| Compound | Space group | System | Theory | Remark | DFT-r2SCAN reaction barrier for H2S dissociation starting from the free molecule and clean surface [eV] |
|---|---|---|---|---|---|
| orthorhombic Mg2MnPd5 intermetallic | Pbam, orthorhombic | (201) surface | DFT (r2SCAN) | on (201) | 0.00 |